Q: What does optB88-vdW//PBE0-D3(BJ) give for the gas-phase reaction HCHO → HCO + H (remark: not checked against measurements)?
A: The heat of reaction, ΔH, at 298 K is 359.7 kJ mol⁻¹.

Q: What does a collision-limit estimate on r²SCAN-D4//PBE0-D3(BJ) give for the gas-phase reaction ZnH(SiMe3) → ZnH + SiMe3 (remark: not checked against measurements)?
A: The upper bound on log10(k∞/s⁻¹) at 200 °C is -10.9, the upper bound on log10(k∞/s⁻¹) at 300 °C is -6.0 and the upper bound on log10(k∞/s⁻¹) at 400 °C is -2.5.

Q: What does RPBE give for Cl at the Σ3 (111)[1-10] symmetric tilt grain boundary in fcc Cu (one solute atom per 0.66 nm²) (remark: the same calculation in r2SCAN missed its lab check)?
A: The E<sub>seg</sub> at the most favorable segregation site, relative to a substitutional site in bulk Cu (negative if bound) is 0.01 eV.

Task: estimate the r²SCAN+rVV10 result for the reaction HfCpCl3 → C5H4Cl3Hf* + H* (by C-H scission; HfCpCl3 = trichloro(cyclopentadienyl)hafnium) at a full inhibitor layer of acetylacetone (enol) (bound by Hacac → C5H7O2* + ½ H2; 2.5 per nm²) on bare Ru(0001) (1.57 nm² cell) (remark: the inhibitors move aside, over an unknown barrier).
Answer: d<sub>TS</sub>(C–H), reacting atoms 1.34 Å, d<sub>TS</sub>(H–Ru), reacting atoms 1.76 Å and d<sub>TS</sub>(C–Ru), reacting atoms 2.24 Å

Q: What does ωB97M-V//ωB97X-D3(BJ) give for the reaction FeH<sub>2</sub>(CO)<sub>4</sub>(g) + e⁻ → FeH(CO)<sub>4</sub>⁺(g) + H(g) + 2e⁻ (remark: not checked against measurements)?
A: The E<sub>th</sub> (thermochemical, 0 K) is 10.44 eV.

Q: What does r²SCAN give for Y on Si's site in alpha-quartz SiO2 [P3221] (charge -1, atom: Si with 4 O at 1.57 to 1.64 Å, 3.3 Å from the defect)?
A: The ground-state q<sub>Bader</sub>(Si) is 3.21 e and the Si Bader charge variation ΔQ with respect to the perfect lattice is -0.02 e.

Q: What does r²SCAN give for an O atom (bonded to 2 In, 1 Ga and 1 Zn; 2.61 Å from the defect) at an O vacancy holding two H (charge 0; as two H on metals; the missing O was bonded to 2 Ga and 1 Zn; nearest metals Zn at 1.8 Å, Ga at 2.0 Å, Ga at 2.2 Å, In at 3.6 Å and Zn at 3.7 Å) in amorphous InGaZnO4 (cooled at 270 K/ps) (remark: not checked against measurements; a learned potential made the glass; includes a lasting rearrangement of the glass; with the core hole its sign may differ)?
A: The O 1s BE shift (initial state only) vs. mean O BE of the defect-free film is 0.73 eV and the initial-state oxygen 1s core-electron binding energy minus that of the same atom without the defect is 0.50 eV.

Task: estimate the RPBE//PBE0-D3(BJ) result for the gas-phase reaction SiH3OCH(CH2N(CH3)2)(CH3) → SiHOCH(CH2N(CH3)2)(CH3) + H2 (remark: the same calculation in ωB97M-V missed its lab check on main-group barriers).
Answer: single-step activation enthalpy at 298 K 223.9 kJ mol⁻¹